Calculated properties

At the r2SCAN+rVV10 level, Gd-doped m-Hf₀.₅Zr₀.₅O₂ (P21/c), 6.25 cat% Gd, with 1.56% compensating O vacancies (Hf₁₅Zr₁₅Gd₂O₆₃ SQS supercell, one configuration, matched to the polar phase's (001) plane at +2% biaxial strain, own lowest-energy orientation) shows a mean Bader charge of Gd of 2.20 e, a mean Bader charge of Hf of 2.72 e, a mean Bader charge of Zr of 2.68 e and a mean Bader charge of O of -1.36 e.